First-principles data

monoclinic hafnium zirconate (HfZrO4) in No. 7, point defect V_Hf, ordered alloy structure by PBE0 (remark: v_Hf(0) can rearrange into a lower defect; the host may rearrange around v_Hf(0); the host may rearrange around v_Hf(-1); v_Hf can rearrange into a lower defect) -> E(-1/0) - E_VBM 1.94 eV
zinc-blende aluminum monophosphide in No. 216, point defect Si_P by HSE06 -> E(0/+1) - E_VBM 0.23 eV, E_CBM - E(0/+1) 2.06 eV, E(-1/0) - E_VBM 0.80 eV, E_CBM - E(-1/0) 1.49 eV
cubic InAl3P4 in No. 215, point defect P_In by DD-RSH-CAM -> E(+1/+2) - E_VBM 1.42 eV, E_CBM - E(+1/+2) 1.14 eV, E(0/+1) - E_VBM 1.75 eV, E_CBM - E(0/+1) 0.81 eV, E(-1/0) - E_VBM 2.27 eV, E_CBM - E(-1/0) 0.29 eV
alpha-tin(II) oxide in No. 129, point defect H_i by HSE06 (remark: at or just beyond a band edge in HSE06) -> E(-1/+1) - E_VBM 0.71 eV, E_CBM - E(-1/+1) -0.10 eV
rhombohedral Y6TeO12 in No. 148, point defect Y_i by r²SCAN with HSE06 band edges (remark: further charges may be stable) -> E(+1/+3) - E_VBM 2.46 eV, E_CBM - E(+1/+3) 2.28 eV
Zn2P2S6 in C2/m, As on S's site, site 8j at 0.25 0.33 0.25 by HSE06 -> E(+1/+3) - E_VBM 0.69 eV, E_CBM - E(+1/+3) 2.49 eV, E(0/+1) - E_VBM 0.79 eV, E_CBM - E(0/+1) 2.39 eV, E(-1/0) - E_VBM 1.20 eV, E_CBM - E(-1/0) 1.98 eV
tetragonal Li8N2Te in No. 109, point defect Te_N by r²SCAN with HSE06 band edges (remark: further charges may be stable) -> E(0/+1) - E_VBM 3.36 eV, E_CBM - E(0/+1) 0.03 eV
CaMg3GeN4 in Cm, Ge vacancy by HSE06 -> E(0/+2) - E_VBM 0.99 eV, E_CBM - E(0/+2) 1.33 eV, E(-4/-3) - E_VBM 2.12 eV, E_CBM - E(-4/-3) 0.20 eV
monoclinic zirconium(IV) oxide in No. 14, Mg_Zr–Mg_Zr complex by PBE0 -> E(-4/-2) - E_VBM 2.33 eV
HfAgKTe2Se in P2_1/m, Tb-on-Ag substitution by r²SCAN+rVV10 with HSE06 band edges (remark: further charges may be stable; 4f levels left out) -> E(+1/+2) - E_VBM 0.29 eV, E_CBM - E(+1/+2) 0.33 eV
monoclinic silver zinc phosphate (AgZnPO4) in No. 14, point defect F_O, on the 4e position, fractional coordinates 0.07, 0.12, 0.19 by r²SCAN with HSE06 band edges -> E(-1/+1) - E_VBM 2.88 eV, E_CBM - E(-1/+1) 0.71 eV
cubic Ba2InSbO6 in No. 225, point defect W_Sb by r²SCAN with HSE06 band edges -> E(0/+1) - E_VBM 2.61 eV, E_CBM - E(0/+1) 0.01 eV